Simulation summary

At the r2SCAN ΔSCF on r2SCAN+rVV10 geometries level, a C atom (in C2H5; bonded to 2 H and C, and to 2 Cu of the surface) of the adsorbed product of the step ZnEt* → Zn* + Et* (earlier: ZnEt2 dissociates at its bond to Et) on Cu(111) (clean surface) (at a coverage of 1.14/nm²) (remark: not checked against measurements; the product may have lower forms) shows a core-level C 1s binding-energy shift (relative to C bonded to 3 H and C in gaseous ZnEt2, after adding the adsorbate-free surface's work function) of -2.04 eV, an initial-state part of the C 1s shift (relative to C bonded to 3 H and C in gaseous ZnEt2, after adding the adsorbate-free surface's work function) of 1.64 eV and a final-state (screening) part of the C 1s shift (relative to C bonded to 3 H and C in gaseous ZnEt2, after adding the adsorbate-free surface's work function) of -3.68 eV. According to HSE06 ΔSCF on r2SCAN+rVV10 geometries, a C atom (in C6H17N2OZr; bonded to 3 H and N; one of 2 alike) of the adsorbed product of the step O-Zr(NEtMe)3* + H2O → O-Zr(NEtMe)2(OH)* + HNEtMe (earlier: Zr(NEtMe)4 binds at O-H and loses NEtMe as HNEtMe) on hydroxylated hexagonal La2O3(0001) (10.0 OH/nm²) (at a coverage of 0.83/nm²) (remark: not checked against measurements; one of several forms of this termination; the surface is metastable, as it has a lower form; the product may have lower forms; a little less sure, as it converged slowly) has a core-level C 1s binding-energy shift (relative to C bonded to 3 H and N in gaseous Zr(NEtMe)4, a mean over 4 such atoms) of -1.52 eV.